[PBE0-D3(BJ)/SMD//B3LYP-D4] H2O + Si(OH)3(AsH2) → Si(OH)4 + AsH3 (in water), undissociated molecules at 1 mol/L in pure water, no explicit solvent (remark: checked against only a few measurements): G(products) − G(reactants) at 25 °C = -78.5 kJ mol⁻¹
[harmonic transition-state theory on r²SCAN+rVV10//rev-vdW-DF2] dissociation of adsorbed (CH3)3CN into adsorbed CH3C(CH3)N and CH3 on Si-terminated hexagonal MoSi2(10-11) (remark: the same calculation in rev-vdW-DF2 missed its lab check on barriers): log10 of the rate constant of the forward reaction in s⁻¹ at 200 °C = -7.7, log10 of the rate constant of the forward reaction in s⁻¹ at 300 °C = -3.9, log10 of the rate constant of the forward reaction in s⁻¹ at 400 °C = -1.3, log10 of the site-normalized backward rate constant in s⁻¹ at unit coverages, 300 °C = -9.9
[rev-vdW-DF2] CH2C(C)CH adsorbed on the nitrogen-terminated (10-11) face of epsilon-phase TaN (remark: this method missed its lab check): formation energy ΔEf with respect to gaseous CH4 and H2 = 3.97 eV
[transition-state theory on rev-vdW-DF2//r²SCAN+rVV10] clean Cu(111), reaction Zr(NMe2)4 → C8H23N4Zr* + H* (by C-H scission; Zr(NMe2)4 = tetrakis(dimethylamido)zirconium) at a full inhibitor layer of butanethiol (bound by BuSH → C4H9S* + ½ H2; 6.1 per nm²), less one molecule per cell,, 1.48 nm² cell, gas at 10 Pa (remark: not checked against measurements; a product has no bond to the surface, and might desorb; with estimated vibrations): log10 of the net rate per site in s⁻¹ at 150 °C, ignoring competing reactions = -29.7, log10 of the net rate per site in s⁻¹ at 250 °C, ignoring competing reactions = -24.9, log10 of the net rate per site in s⁻¹ at 350 °C, ignoring competing reactions = -21.6
[ωB97M-V//ωB97X-D3(BJ)] gas-phase dissociation Zr(CH2Ph)Cl3 → ZrCl3 + CH2Ph (remark: not checked against measurements): ΔE_diss(0 K) = 2.71 eV
[PBEsol ΔSCF on r²SCAN geometries] wurtzite gallium mononitride, W_Ga, charge +3, atom: Ga with 4 N at 1.91 to 2.08 Å, 3.3 Å from the defect (remark: such values missed their lab check, which had only other elements): Ga 2p binding energy shift with respect to the pristine bulk = 1.35 eV
[RPBE//r²SCAN+rVV10] silicon (100)-(2×1) with a single fluorine on each dimer atom, etch step (*Ge)SiF3 + *Ge-F → *Ge + *Ge + SiF4(g) (SiF4 leaving, with a neighbour's F; once the site has reacted with 2 F2; Ge in place of three of the site's Si neighbours), 1.18 nm² cell (remark: r2SCAN+rVV10 missed its lab check on desorption): net reaction energy after product desorption = -1.48 eV, E_des of the gaseous product = -0.25 eV
[harmonic transition-state theory on r²SCAN+rVV10//rev-vdW-DF2] the reaction CH3NCH* → CH2NCH* + H* on Al/Ir-terminated IrAl(110) (remark: the same calculation in rev-vdW-DF2 missed its lab check on barriers): log10 of the rate constant of the forward reaction in s⁻¹ at 200 °C = 1.9, log10 of the rate constant of the forward reaction in s⁻¹ at 300 °C = 3.7, log10 of the rate constant of the forward reaction in s⁻¹ at 400 °C = 5.0, log10 of the site-normalized backward rate constant in s⁻¹ at unit coverages, 300 °C = 5.9
[PBEsol] t-phase Hf0.5Zr0.5O2 (space group P42/nmc) with 6.25 cation% Ti, clamped to the polar phase's (001) plane at 0% biaxial strain, in its own lowest orientation, one quasi-random Hf15Zr15Ti2O64 cell (remark: not checked against measurements; the tetragonal cell is distorted, and is tetragonal only on average): one third of the trace of the optical dielectric tensor = 5.42
[ωB97X-D3(BJ)] gaseous Zr(MeCp)Me⁻, quartet, anion of: methyl(methylcyclopentadienyl)zirconium (remark: a ground state's spin is unsure): ZPE = 3.879 eV
[rev-vdW-DF2//r²SCAN+rVV10] clean Mo(110), bis(ethylcyclopentadienyl)ruthenium adsorbed on a full inhibitor layer of butylphosphonic acid (bound by BuPO3H2 → PC4H10O3* + ½ H2; 5.9 per nm²), 1.54 nm² cell (remark: not checked against measurements): adsorption energy of the intact molecule, negative when bound = -0.45 eV
[scalar-relativistic CCSD(T)] an isolated pair of neutral O and K atoms, lowest electronic state found, relative to the separate atoms (remark: not checked against measurements): pair interaction energy at an interatomic distance of 0.8 Å = 75.06 eV, pair interaction energy at an interatomic distance of 0.9 Å = 43.31 eV, pair interaction energy at an interatomic distance of 1 Å = 25.57 eV, pair interaction energy at an interatomic distance of 1.1 Å = 15.58 eV, pair interaction energy at an interatomic distance of 1.2 Å = 9.751 eV, pair interaction energy at an interatomic distance of 1.3 Å = 6.072 eV